DFT results

an N dangling bond (backed by two Si) near the interface of Si3N4 on Si(001) (3.0 Å into the amorphous Si3N4 from interface 1, total charge 0, reaction: N• + H2 → N-H + H) was studied in LC-ωPBE (remark: one path at one site in one model; the released atom ends up bonded, not free; an end point may not be fully relaxed; the path dips below its end; not checked against measurements), where its energy of the final state relative to the neutral dangling bond alone and H2 in the gas equals -0.53 eV. Within r2SCAN+rVV10, MeNH2 adsorbed on fluorinated monoclinic HfO2(-111), with 18.3 F per nm² (molecularly adsorbed at 0.76 per nm²) (remark: the surface is metastable, as it has a lower form; a bond of the surface opens) is found to have a deformation energy of the surface of 0.67 eV, a deformation energy of the adsorbate of 0.03 eV, an interaction energy of the deformed adsorbate and surface of -2.35 eV and a nonlocal dispersion term of the adsorption energy of -0.28 eV. Within HISS, substitutional N on the O site in amorphous In-Ga-O (In:Ga = 1:5) (at the oxygen site whose three bonds to gallium measured 1.83, 1.95 and 1.95 Å before defect formation) (remark: a learned potential made the glass; not checked against measurements, and a related check on crystals missed; a single hole may be bound too weakly; one site in one model) is found to have a transition level below conduction band (+1/0) of 1.71 eV, a transition level below conduction band (0/-1) of 0.77 eV, a transition level above valence band (+1/0) of 2.41 eV and a transition level above valence band (0/-1) of 3.35 eV. the gas-phase reaction AsI3 → AsI2 + I was studied in a collision-limit estimate on ωB97M-V//PBE0-D3(BJ) (remark: not checked against measurements), where its log10 of an upper bound on the high-pressure rate constant in s⁻¹ (200 °C) equals -1.2, its log10 of an upper bound on the high-pressure rate constant in s⁻¹ (300 °C) equals 2.0 and its log10 of an upper bound on the high-pressure rate constant in s⁻¹ (400 °C) equals 4.2.